Task: estimate the HSE06@PBE result for ZnGa2Se4 in I-4 (on the lattice of CdGa2Se4).
Answer: calculated energy gap 2.03 eV
Experiment gives unstrained ZnGa2Se4 (defect chalcopyrite, I-4) a band gap of 2.2 eV (298 K, approximate).

Task: estimate the PW91 result for Pb$_2$HfTiO$_6$ in P4/mmm, No. 123.
Answer: calculated energy gap 1.68 eV

Q: What does GW (G₀W₀@PBEsol) give for InAl$_3$O$_6$ in R3, No. 146?
A: The calculated energy gap is 5.84 eV.

Task: estimate the revTPSS result for TaSbO$_5$ in I4mm, No. 107.
Answer: calculated energy gap 2.09 eV